Simulation summary

Task: estimate the a search for surface states (r2SCAN) result for Ca2PI (space group R-3m).
Answer: calculated in-gap extent of unoccupied surface states below the bulk CBM 0.00 eV, calculated energy by which filled surface states extend into the bandgap 0.02 eV and calculated part of the energy gap Eg taken up by surface states 0.02 eV

Q: What does a search for surface states (r2SCAN) give for DyCuOSe (space group P4/nmm) (remark: may differ on a face or cut of like energy; 4f levels left out)?
A: The calculated in-gap extent of unoccupied surface states below the bulk CBM is 0.00 eV, the calculated energy by which filled surface states extend into the bandgap is 0.45 eV and the calculated part of the energy gap Eg taken up by surface states is 0.45 eV.

Q: What does a search for surface states (r2SCAN) give for alpha-SrSiO3 (space group C2/c)?
A: The calculated in-gap extent of unoccupied surface states below the bulk CBM is 0.07 eV, the calculated energy by which filled surface states extend into the bandgap is 0.70 eV and the calculated part of the energy gap Eg taken up by surface states is 0.78 eV.

Q: What does a search for surface states (r2SCAN+rVV10) give for Cu2In2Se3S (space group C2) (remark: may differ on a face or cut of like energy)?
A: The calculated in-gap extent of unoccupied surface states below the bulk CBM is 0.00 eV, the calculated energy by which filled surface states extend into the bandgap is 0.00 eV and the calculated part of the energy gap Eg taken up by surface states is 0.00 eV.

Task: estimate the a search for surface states (r2SCAN+rVV10) result for ordered Cd0.5Zn0.5Te (space group I-42d) (remark: may differ on a face or cut of like energy).
Answer: calculated in-gap extent of unoccupied surface states below the bulk CBM 0.00 eV, calculated energy by which filled surface states extend into the bandgap 0.00 eV and calculated part of the energy gap Eg taken up by surface states 0.00 eV

Task: estimate the a search for surface states (r2SCAN) result for arsenopyrite-type RuAsS (remark: may differ on a face or cut of like energy).
Answer: calculated in-gap extent of unoccupied surface states below the bulk CBM 0.18 eV, calculated energy by which filled surface states extend into the bandgap 0.50 eV and calculated part of the energy gap Eg taken up by surface states 0.68 eV

Q: What does a search for surface states (r2SCAN+rVV10) give for TlAgS (space group Pnma)?
A: The calculated in-gap extent of unoccupied surface states below the bulk CBM is 0.00 eV, the calculated energy by which filled surface states extend into the bandgap is 0.05 eV and the calculated part of the energy gap Eg taken up by surface states is 0.05 eV.

Q: What does a search for surface states (r2SCAN) give for sulvanite-type copper tantalum selenide?
A: The calculated in-gap extent of unoccupied surface states below the bulk CBM is 0.20 eV, the calculated energy by which filled surface states extend into the bandgap is 0.00 eV and the calculated part of the energy gap Eg taken up by surface states is 0.20 eV.

Task: estimate the a search for surface states (r2SCAN+rVV10) result for InGaS3 (space group P61) (remark: may differ on a face or cut of like energy).
Answer: calculated in-gap extent of unoccupied surface states below the bulk CBM 0.00 eV, calculated energy by which filled surface states extend into the bandgap 0.25 eV and calculated part of the energy gap Eg taken up by surface states 0.25 eV

Task: estimate the a search for surface states (r2SCAN) result for Sr2GeS4 (space group P21/m).
Answer: calculated in-gap extent of unoccupied surface states below the bulk CBM 0.00 eV, calculated energy by which filled surface states extend into the bandgap 0.00 eV and calculated part of the energy gap Eg taken up by surface states 0.00 eV

Q: What does a search for surface states (r2SCAN+rVV10) give for BaCu2S2 (space group I4/mmm) (remark: may differ on a face or cut of like energy)?
A: The calculated in-gap extent of unoccupied surface states below the bulk CBM is 0.00 eV, the calculated energy by which filled surface states extend into the bandgap is 0.39 eV and the calculated part of the energy gap Eg taken up by surface states is 0.39 eV.

Q: What does a search for surface states (r2SCAN) give for monoclinic zinc diarsenide (remark: may differ on a face or cut of like energy)?
A: The calculated in-gap extent of unoccupied surface states below the bulk CBM is 0.00 eV, the calculated energy by which filled surface states extend into the bandgap is 0.00 eV and the calculated part of the energy gap Eg taken up by surface states is 0.00 eV.

Task: estimate the a search for surface states (r2SCAN) result for ZnIn2SnP4 (space group I-42m) (remark: may differ on a face or cut of like energy).
Answer: calculated in-gap extent of unoccupied surface states below the bulk CBM 0.21 eV, calculated energy by which filled surface states extend into the bandgap 0.00 eV and calculated part of the energy gap Eg taken up by surface states 0.21 eV

Q: What does a search for surface states (r2SCAN) give for Pb2MgUO6 (space group P21/c) (remark: may differ on a face or cut of like energy)?
A: The calculated in-gap extent of unoccupied surface states below the bulk CBM is 0.00 eV, the calculated energy by which filled surface states extend into the bandgap is 0.00 eV and the calculated part of the energy gap Eg taken up by surface states is 0.00 eV.

Task: estimate the a search for surface states (r2SCAN+rVV10) result for rock-salt strontium polonide.
Answer: calculated in-gap extent of unoccupied surface states below the bulk CBM 0.00 eV, calculated energy by which filled surface states extend into the bandgap 0.00 eV and calculated part of the energy gap Eg taken up by surface states 0.00 eV

Q: What does a search for surface states (r2SCAN+rVV10) give for CuAlTe2 (copper aluminum telluride) (space group I-42d) (remark: may differ on a face or cut of like energy)?
A: The calculated in-gap extent of unoccupied surface states below the bulk CBM is 0.64 eV, the calculated energy by which filled surface states extend into the bandgap is 0.00 eV and the calculated part of the energy gap Eg taken up by surface states is 0.64 eV.

Task: estimate the a search for surface states (r2SCAN) result for Y2Se3 (yttrium sesquiselenide) (space group Fddd) (remark: may differ on a face or cut of like energy).
Answer: calculated in-gap extent of unoccupied surface states below the bulk CBM 0.00 eV, calculated energy by which filled surface states extend into the bandgap 0.15 eV and calculated part of the energy gap Eg taken up by surface states 0.15 eV

Task: estimate the a search for surface states (r2SCAN) result for Ba3In2O5F2 (space group I4/mmm).
Answer: calculated in-gap extent of unoccupied surface states below the bulk CBM 0.00 eV, calculated energy by which filled surface states extend into the bandgap 0.00 eV and calculated part of the energy gap Eg taken up by surface states 0.00 eV

Q: What does a search for surface states (r2SCAN+rVV10) give for Ag2Al2Se3S (space group C2) (remark: may differ on a face or cut of like energy)?
A: The calculated in-gap extent of unoccupied surface states below the bulk CBM is 0.00 eV, the calculated energy by which filled surface states extend into the bandgap is 0.21 eV and the calculated part of the energy gap Eg taken up by surface states is 0.21 eV.

Q: What does a search for surface states (r2SCAN) give for YInN2 (space group Pna21) (remark: may differ on a face or cut of like energy)?
A: The calculated in-gap extent of unoccupied surface states below the bulk CBM is 0.25 eV, the calculated energy by which filled surface states extend into the bandgap is 0.33 eV and the calculated part of the energy gap Eg taken up by surface states is 0.59 eV.

Q: What does a search for surface states (r2SCAN+rVV10) give for ordered In0.25Ga0.75Sb (space group P-43m)?
A: The calculated in-gap extent of unoccupied surface states below the bulk CBM is 0.00 eV, the calculated energy by which filled surface states extend into the bandgap is 0.00 eV and the calculated part of the energy gap Eg taken up by surface states is 0.00 eV.

Q: What does a search for surface states (r2SCAN) give for MgZrO3 (magnesium zirconium trioxide) (space group R3c) (remark: may differ on a face or cut of like energy)?
A: The calculated in-gap extent of unoccupied surface states below the bulk CBM is 0.21 eV, the calculated energy by which filled surface states extend into the bandgap is 0.58 eV and the calculated part of the energy gap Eg taken up by surface states is 0.79 eV.

Task: estimate the a search for surface states (r2SCAN+rVV10) result for Tl2HgSnSe4 (space group I-42m) (remark: may differ on a face or cut of like energy; a narrow gap among heavy atoms, without spin-orbit coupling).
Answer: calculated in-gap extent of unoccupied surface states below the bulk CBM 0.00 eV, calculated energy by which filled surface states extend into the bandgap 0.00 eV and calculated part of the energy gap Eg taken up by surface states 0.00 eV

Task: estimate the a search for surface states (r2SCAN+rVV10) result for ordered Hg0.2Zn0.8Se (space group I-4) (remark: may differ on a face or cut of like energy).
Answer: calculated in-gap extent of unoccupied surface states below the bulk CBM 0.00 eV, calculated energy by which filled surface states extend into the bandgap 0.00 eV and calculated part of the energy gap Eg taken up by surface states 0.00 eV